First-principles data

amorphous In-Zn oxide (In:Zn = 2:1), O atom (bonded to 3 In and 1 Zn; 3.07 Å from the defect) at an O vacancy holding one H (charge +1; as H on metal; the missing O was bonded to 1 In and 2 Zn; nearest metals Zn at 1.9 Å, In at 1.9 Å, Zn at 2.4 Å, In at 3.4 Å and In at 3.5 Å) | LAK on r2SCAN geometries (remark: such values missed their lab check; a learned potential made the glass) | C_Q (e²qQ/h) of ¹⁷O 3.05 MHz